formula  space group  functional  result
SrMgNiH4  P213  DFT-r2SCAN  mean onsite force constant of the strontium atoms 70 N/m; mean onsite force constant of the magnesium atoms 101 N/m; mean onsite force constant of the nickel atoms 219 N/m; mean onsite force constant of the hydrogen atoms 66 N/m
1:2 ordered perovskite Ba₃NiNb₂O₉  -  r2SCAN+U  mean onsite force constant of the barium atoms 114 N/m; mean onsite force constant of the nickel atoms 154 N/m; mean onsite force constant of the niobium atoms 468 N/m; mean onsite force constant of the oxygen atoms 176 N/m
Ba₃In₂(PO₄)₄  #14  DFT-r2SCAN  mean onsite force constant of the barium atoms 92 N/m; mean onsite force constant of the indium atoms 275 N/m; mean onsite force constant of the phosphorus atoms 999 N/m; mean onsite force constant of the oxygen atoms 327 N/m
Ca₂WN₃  #2  DFT-r2SCAN  mean onsite force constant of the calcium atoms 105 N/m; mean onsite force constant of the tungsten atoms 708 N/m; mean onsite force constant of the nitrogen atoms 237 N/m
NZP-type RbZr₂(PO₄)₃  -  DFT-r2SCAN  mean onsite force constant of the rubidium atoms 36 N/m; mean onsite force constant of the zirconium atoms 395 N/m; mean onsite force constant of the phosphorus atoms 1015 N/m; mean onsite force constant of the oxygen atoms 347 N/m
KInTe₂  #140  r2SCAN+rVV10  mean onsite force constant of the potassium atoms 24 N/m; mean onsite force constant of the indium atoms 111 N/m; mean onsite force constant of the tellurium atoms 80 N/m
La₂(HPO₃)₃·2H₂O  #2  DFT-r2SCAN  mean onsite force constant of the lanthanum atoms 192 N/m; mean onsite force constant of the hydrogen atoms 223 N/m; mean onsite force constant of the phosphorus atoms 970 N/m; mean onsite force constant of the oxygen atoms 367 N/m
Na₂PtC₂  #164  DFT-r2SCAN  mean onsite force constant of the sodium atoms 38 N/m; mean onsite force constant of the platinum atoms 238 N/m; mean onsite force constant of the carbon atoms 519 N/m